Simulation summary

| formula | space group | case | experimental value | functional | remark | result |
|---|---|---|---|---|---|---|
| tetragonal Ca4Sr2Ba2Si3Ge | I4mm, #107 | - | - | DFT (r2SCAN) | - | softest optical mode frequency at q = 0 (negative if unstable) 41.31 cm⁻¹ |
| orthorhombic AuPd4 | Immm, #71 | biaxially strained by +1.5% in the (010) plane | - | hybrid DFT (HSE06) | - | calculated band gap 0.00 eV |
| triclinic Ga2MgSeSTe2 | P1, #1 | - | - | DFT (r2SCAN) | - | calculated density 4.456 g cm⁻³; ⟨dNN⟩ 2.439 Å; a 5.871 Å; b 6.105 Å; unit-cell parameter c 6.884 Å; average distance between S and its 3 nearest neighbours 2.372 Å |
| hexagonal AlZr4C2As | P-6m2, #187 | using the Zr4SnC2As cell parameters | - | WC | - | density of states within about 0.2 eV of the Fermi energy 0.491 states/eV per atom |
| rhombohedral In7PAs6 | R3m, #160 | uniaxial strain ε = +1% along [11-20] | - | r2SCAN+D3(BJ)-ATM | doubtful: the gap is so narrow that the bands may be crossed or inverted | calculated lowest direct bandgap 0.128 eV |
| cubic GaB3N4 | P-43m, #215 | - | - | BEEF-vdW | - | electron effective mass 0.51 m_0 |
| trigonal WNbSSe3 | P3m1, #156 | (0001) in-plane biaxial strain of +1.6%, no out-of-plane cell relaxation | - | rVV10 | - | density of states within about 0.2 eV of the Fermi energy 0.583 states/eV per atom; energy difference ΔE with respect to the unstrained lattice 6.845 meV/atom; avg. in-plane stress (+ = tension) 3.099 GPa |
| MgRuPdIn | F-43m | -1.6% biaxial strain in the (111) plane | - | DFT (r2SCAN) | - | softest optical mode frequency at q = 0 (negative if unstable) 158.8 cm⁻¹ |
| orthorhombic LuAcS3 | Cmcm, #63 | - | - | DFT-PBEsol | doubtful | static k value 18.1 |
| trigonal ordered In0.25Al0.75P | P3m1, #156 | - | - | DFT (r2SCAN) | - | softest optical mode frequency at q = 0 (negative if unstable) 61.00 cm⁻¹; directionally averaged lattice thermal conductivity κL at 300 K 40.55 W m-1 K-1; κ_lat ⊥ c at 300 K 51.33 W m-1 K-1; phonon thermal conductivity along the c-axis at 300 K 18.98 W m-1 K-1; orientation-averaged phonon thermal conductivity at 300 K for isotopically pure material 40.64 W m-1 K-1 |
| Cu2Ga2SeTe3 | C2 | - | - | revPBE0+SOC | - | cell volume per atom 26.7 Å3/atom |
| monoclinic lanthanum diselenide | C2/m, #12 | - | - | PET-OMat-S (machine-learned potential) | - | cell volume per atom 29.9 Å3/atom |
| WO3 | P21/c | +1.2% shear strain between [001] and [010] | unstrained WO3 (monoclinic, P21/c): band gap = 2.8 eV | hybrid DFT (HSE06) | - | calculated lowest direct bandgap 3.017 eV |
| orthorhombic SnMnBaSb | Cmcm, #63 | - | - | DFT (r2SCAN) | without LO-TO splitting | highest phonon wavenumber at q = 0 (without LO–TO splitting) 180 cm⁻¹ |
| HfNb3C2P2 | P3m1 | - | - | DFT (r2SCAN) | - | calculated band gap 0.00 eV |
| monoclinic Bi5Ba | C2/m, #12 | - | - | vdW-DF3-opt2 | - | calculated band gap 0.00 eV |